DFT (r2SCAN) run on a-In–Ga–Zn–O with cation ratio In:Ga:Zn = 2:1:1, Zn atom (bonded to 4 O; to 5 O without the defect; 3.45 Å from the defect) at interstitial H (charge -1; as a hydroxyl; nearest metals In at 2.5 Å, Zn at 2.6 Å, Ga at 2.6 Å, In at 2.6 Å and In at 3.0 Å) (remark: such values missed their lab check; a learned potential made the glass; it may ionize in a larger cell; metals trap two of the electrons, and in HSE06 such forms are almost never as stable as charge +1; includes a lasting rearrangement of the glass) finished: QCC C_Q for Zn-67 = 42.9 MHz, asymmetry ηQ of the quadrupole coupling tensor = 0.40
LAK on r2SCAN geometries run on amorphous GaZnO_x (Ga/Zn = 1/5), Zn atom (bonded to 4 O; 3.94 Å from the defect) at an O vacancy holding one H (charge -1; as H on metal; the missing O was bonded to 4 Zn; nearest metals Zn at 1.7 Å, Zn at 2.1 Å, Zn at 2.2 Å, Zn at 2.7 Å and Ga at 3.1 Å) (remark: such values missed their lab check; a learned potential made the glass; it may ionize in a larger cell; metals trap two of the electrons, and in HSE06 such forms are almost never as stable as charge +1) finished: QCC C_Q for Zn-67 = -29.6 MHz
HSE06 on r2SCAN geometries run on low-density amorphous InGaZnO4 (5.53 g/cm³), Zn atom (bonded to 4 O at 1.94 to 1.99 Å), undefected host, quenched structure no. 8 (remark: such values missed their lab check; a learned potential made the glass) finished: QCC C_Q for Zn-67 = 11.0 MHz
LAK on r2SCAN geometries run on a-In–Ga–Zn–O with cation ratio In:Ga:Zn = 3:1:2, Zn atom (bonded to 4 O; 2.91 Å from the defect) at an O vacancy (charge +2; the missing O was bonded to 2 In, 1 Ga and 1 Zn; nearest metals In at 2.1 Å, In at 2.3 Å, Ga at 2.4 Å, Zn at 2.9 Å and Ga at 3.3 Å) (remark: such values missed their lab check; a learned potential made the glass; includes a lasting rearrangement of the glass) finished: QCC C_Q for Zn-67 = -32.2 MHz
HSE06 on r2SCAN geometries run on amorphous GaZnO_x (Ga/Zn = 2/1), Zn atom (bonded to 4 O; 3.07 Å from the defect) at an O vacancy holding one H (charge +1; as H on metal; the missing O was bonded to 2 Ga and 1 Zn; nearest metals Ga at 1.8 Å, Zn at 2.0 Å, Ga at 2.5 Å, Zn at 3.1 Å and Ga at 3.3 Å) (remark: such values missed their lab check; a learned potential made the glass; the sign means little, as η is near 1) finished: QCC C_Q for Zn-67 = -36.3 MHz
r2SCAN with semicore states run on a-In–Ga–Zn–O with cation ratio In:Ga:Zn = 1:3:2, Zn atom (bonded to 4 O at 1.97 to 2.03 Å), undefected host, quenched structure no. 7 (remark: such values missed their lab check; a learned potential made the glass) finished: QCC C_Q for Zn-67 = 44.6 MHz
DFT (r2SCAN) run on a-In–Ga–Zn–O with cation ratio In:Ga:Zn = 2:1:2, Zn atom (bonded to 4 O; 2.31 Å from the defect) at interstitial H (charge -1; as a hydroxyl; nearest metals Zn at 2.3 Å, Zn at 2.4 Å, In at 2.5 Å, In at 2.7 Å and In at 3.3 Å) (remark: such values missed their lab check; a learned potential made the glass; metals trap two of the electrons, and in HSE06 such forms are almost never as stable as charge +1; includes a lasting rearrangement of the glass; the sign means little, as η is near 1) finished: QCC C_Q for Zn-67 = 21.2 MHz, asymmetry ηQ of the quadrupole coupling tensor = 0.94
HSE06 on r2SCAN geometries run on a-In–Ga–Zn–O with cation ratio In:Ga:Zn = 5:1:6, Zn atom (bonded to 4 O; 3.77 Å from the defect) at an O vacancy holding one H (charge +1; as H on metal; the missing O was bonded to 2 In and 2 Zn; nearest metals Zn at 1.9 Å, In at 2.0 Å, In at 2.2 Å, Zn at 2.4 Å and Zn at 3.0 Å) (remark: such values missed their lab check; a learned potential made the glass) finished: QCC C_Q for Zn-67 = 19.1 MHz
LAK on r2SCAN geometries run on a-In–Ga–Zn–O with cation ratio In:Ga:Zn = 5:1:3, Zn atom (bonded to 5 O; to 4 O without the defect; 1.55 Å from the defect) at an O vacancy holding one H (charge +1; as H on metal; the missing O was bonded to 3 In and 1 Zn; nearest metals Zn at 1.6 Å, In at 2.1 Å, In at 2.6 Å, Zn at 3.0 Å and In at 3.0 Å) (remark: such values missed their lab check; a learned potential made the glass; the sign means little, as η is near 1) finished: QCC C_Q for Zn-67 = -7.0 MHz
r2SCAN with semicore states run on a-In–Ga–Zn–O with cation ratio In:Ga:Zn = 2:1:3, Zn atom (bonded to 4 O at 1.84 to 2.10 Å), undefected host, quenched structure no. 2 (remark: such values missed their lab check; a learned potential made the glass) finished: QCC C_Q for Zn-67 = -32.8 MHz
LAK on r2SCAN geometries run on a-In–Ga–Zn–O with cation ratio In:Ga:Zn = 1:2:1, Zn atom (bonded to 4 O; 3.69 Å from the defect) at an O vacancy holding one H (charge -1; as H on metal; the missing O was bonded to 1 In, 1 Ga and 1 Zn; nearest metals In at 2.0 Å, Zn at 2.1 Å, Ga at 2.6 Å, Ga at 3.2 Å and Zn at 3.5 Å) (remark: such values missed their lab check; a learned potential made the glass; metals trap two of the electrons, and in HSE06 such forms are almost never as stable as charge +1; includes a lasting rearrangement of the glass) finished: QCC C_Q for Zn-67 = -17.6 MHz
DFT (r2SCAN) run on a-In–Ga–Zn–O with cation ratio In:Ga:Zn = 1:1:4, Zn atom (bonded to 4 O; 3.14 Å from the defect) at an O vacancy (charge +2; the missing O was bonded to 1 In, 1 Ga and 2 Zn; nearest metals Zn at 1.7 Å, Zn at 2.1 Å, Ga at 2.3 Å, In at 2.7 Å and Zn at 3.1 Å) (remark: such values missed their lab check; a learned potential made the glass) finished: QCC C_Q for Zn-67 = -20.1 MHz, asymmetry ηQ of the quadrupole coupling tensor = 0.63